{"formula": "amorphous HfO2 with no terminating surface groups", "case": "reaction [C4H9S]* + MoCl5 → Cl* + [C4H9S]MoCl4 at a full inhibitor layer of butanethiol (bound by BuSH → C4H9S* + H*; 0.8 per nm²), cell footprint 1.19 nm²", "xc": "r2SCAN+rVV10", "remark": "not checked against measurements; one patch of a glass that a learned potential made", "transition-state energy (relative to the separated reactants) [eV]": -1.44, "activation barrier (from the adsorbed state) [eV]": 1.34, "reaction energy (from the separated reactants to the adsorbed products) [eV]": -2.06, "reaction energy (from the separated reactants to the separated products) [eV]": -0.86}
{"formula": "a-Si3N4 with NH2 and NH surface densities of 4.3 and 4.3 nm⁻²", "case": "band of the antisymmetric N-H stretch of NH2 bonded to Si (the higher in wavenumber of 2 such; one mode per cell), cell covering 1.2 square nanometres", "xc": "r2SCAN+rVV10", "remark": "one small patch, and a learned potential made the glass", "mean length of the stretching bonds [Å]": 1.011, "Cartesian force constant between the bond's two atoms (along the bond) [eV/Å²]": 41.9}
{"formula": "wurtzite-phase Zn0.67Mg0.33O (0001) layer between two grounded N-terminated TaN (111) contacts", "case": "t = 8 cation layers, ordered zigzag chains of minority cations, TaN (B1) strained to film, monodomain, abrupt interfaces, layers numbered along +P", "xc": "r2SCAN+rVV10", "remark": "not checked against measurements; an electrode reconstructed", "out-of-plane polar cation-anion offset in cation plane 1 [Å]": 0.56, "out-of-plane polar cation-anion offset in cation plane 2 [Å]": 0.62, "out-of-plane polar cation-anion offset in cation plane 3 [Å]": 0.62, "out-of-plane polar cation-anion offset in cation plane 4 [Å]": 0.62, "out-of-plane polar cation-anion offset in cation plane 5 [Å]": 0.62, "out-of-plane polar cation-anion offset in cation plane 6 [Å]": 0.62}
{"formula": "tin-doped ZrO2 in the polar Pca2_1 phase, Sn on 12.5% of cation sites", "case": "mechanically free, single Zr28Sn4O64 SQS, monodomain, long axis as 1, polarization as 3, sign of P taken from the fluorite reference", "xc": "PBEsol", "remark": "not checked against measurements", "elastic constant C11 [GPa]": 279, "elastic constant C22 [GPa]": 358, "elastic constant C33 [GPa]": 342, "elastic constant C23 [GPa]": 110, "elastic constant C13 [GPa]": 67, "elastic constant C12 [GPa]": 109}
{"formula": "TiN(001)/a-Al2O3/TiN(001) stack with 5.2 extra O atoms per nm²", "case": "O atom (bonded to 3 Al at 1.89 to 2.05 Å and 1 Ti at 2.21 Å; 2.3 Å from the defect's centre; 2.1 Å into the amorphous Al2O3 from the electrode's outer plane) at an O vacancy (3.9 Å into the amorphous Al2O3 from the electrode's outer plane) in a stack", "xc": "LAK ΔSCF on r2SCAN geometries", "remark": "atoms' shifts narrowly missed their lab check; one small model of the interface; the stack has a lower, rebuilt form", "core-level O 1s binding-energy shift (relative to the same atom without the defect) [eV]": 0.60}
{"formula": "adsorbate-free Cu(111)", "case": "etch step SF6(g) → F (on 2 Cu) + F (on 3 Cu) + SF4 (on 1 Cu), where the SF4 is held only through its F, with no bond from its S to the surface (SF6 breaking its S-F bond), simulation cell with a 0.88 nm² cross-section parallel to the surface", "xc": "r2SCAN+rVV10", "remark": "not checked against measurements", "adsorption energy before reaction (negative if bound) [eV]": -0.27, "reaction energy (from the separated reactants to the product) [eV]": -2.10}
{"formula": "amorphous SiO2 with 4.1 OH per nm²", "case": "reaction O-H* + Si2H6 → O-SiH3* + SiH4, 1.45 nm² cell", "xc": "HSE06-D3(BJ)//r2SCAN+rVV10", "remark": "not checked against measurements; one patch of a glass that a learned potential made; the slab has a lower form", "reaction energy (from the separated reactants to the separated products) [eV]": -1.07}
{"formula": "aluminium nitride", "case": "N-site O adjacent to a N vacancy (O_{N}–V_{N}), ground-state structure at each charge state q", "xc": "DD-r2SCAN", "remark": "not checked against measurements", "relaxation volume (charge 0) [Å³]": -0.2, "slope of the formation energy with tensile biaxial strain in the (001) plane (charge 0) [meV/%]": 43, "slope of the formation energy with tensile strain under uniaxial stress along [100] (charge 0, minimum over orientations) [meV/%]": -18, "slope of the formation energy with tensile strain under uniaxial stress along [100] (charge 0, maximum over orientations) [meV/%]": 82}
{"formula": "bare Pt(111) slab", "case": "one impact of a neutral 6.8 eV Xe atom, incidence angle 45° from the surface normal, impact parameters 1.71 and 0.47 Å to two top-layer Pt atoms, slab at 0 K, depth measured from the topmost host atom, positive inward", "xc": "r2SCAN molecular dynamics", "remark": "one trajectory, not a mean", "depth of the projectile (at 1.3 fs) [Å]": -4.38, "depth of the projectile (at 24 fs) [Å]": -3.87, "depth of the projectile (at 44.4 fs) [Å]": -3.40, "depth of the projectile (at 64.9 fs) [Å]": -2.94, "depth of the projectile (at 85.6 fs) [Å]": -2.49, "depth of the projectile (at 107.8 fs) [Å]": -2.08}
{"formula": "sinoite (disilicon dinitride oxide)", "case": "Si-site Cr (Cr_{Si}), ground-state structure at each charge state q", "xc": "HSE06", "remark": "the supercell may bias an open shell's anisotropy; not checked against measurements", "change in formation energy at a hydrostatic volume change of -1.5% (charge 0) [meV]": 66, "change in formation energy at a hydrostatic volume change of +1.5% (charge 0) [meV]": -76, "change in formation energy at -2% biaxial strain in the (001) plane (charge 0) [meV]": 156, "change in formation energy at +2% biaxial strain in the (001) plane (charge 0) [meV]": -244, "change in formation energy at -1% strain under uniaxial stress along [100] (charge 0) [meV]": 56, "change in formation energy at +1% strain under uniaxial stress along [100] (charge 0) [meV]": -62}
{"formula": "gas-phase reaction CH3CHCHC(CH3)O → CH3C(O)CHCHCH2 + H", "xc": "a collision-limit estimate on ωB97M(2)//PBE0-D3(BJ) with Lindemann falloff", "remark": "not checked against measurements", "log10 of an upper bound on the rate constant in s⁻¹ (300 °C, in 100 Pa of N2)": -15.9}
{"formula": "amorphous InGaZnO4 of low density (4.75 g/cm³)", "case": "In atom (bonded to 5 O; to 6 O without the defect; 2.46 Å from the defect) at interstitial H (charge +1; as a hydroxyl; nearest metals Zn at 2.4 Å, In at 2.5 Å, Zn at 2.8 Å, Zn at 2.9 Å and Ga at 3.2 Å)", "xc": "r2SCAN", "remark": "such values missed their lab check, which had only other elements; a learned potential made the glass; includes a lasting rearrangement of the glass", "quadrupole coupling C_Q of ¹¹⁵In [MHz]": 157, "field-gradient asymmetry η": 0.26}
{"formula": "gas-phase oxidative addition Rh(MeCp) + Si2H6 → Rh(MeCp)(SiH3)2", "xc": "ωB97M-V//ωB97X-D3(BJ)", "remark": "this method missed its lab check on activation energies", "transition-state enthalpy at 298 K (relative to the separated reactants, triplet path, step 2 of 2) [kJ/mol]": -129.7}
{"formula": "cubic nickel monoaluminide", "sg": "Pm-3m", "case": "pair of oxygen atoms substituting for nickel in off-center positions, CsCl-type, 108-site supercell, O–O distance 2.52 Å, lattice-site separation 4.05 Å, 2 common host neighbors, each O coordinated by 4 Al and 1 Ni", "xc": "PBEsol on rescaled r2SCAN geometries", "remark": "not checked against measurements; may include binding to the vacancy beside O; the interaction reaches far, so further shells and periodic images may matter", "binding energy (positive if they attract) [eV]": 0.415}
{"formula": "gas-phase ion-pair formation e⁻ + SiF2(NEt2) → SiF2⁻ + NEt2⁺ (rearranged) + e⁻", "xc": "CCSD(T)//ωB97X-D3(BJ)", "remark": "not checked against measurements", "thermochemical threshold energy at 0 K [eV]": 6.89}
{"formula": "wurtzite AlN alloyed with Ca and Ta at 4.17% and 2.08% of the cation sites, respectively", "case": "relaxed lattice parameters and positions (zero stress), one Al45Ca2TaN48 SQS, no configurational averaging", "xc": "r2SCAN", "longitudinal sound speed along c at open circuit [km/s]": 10.29}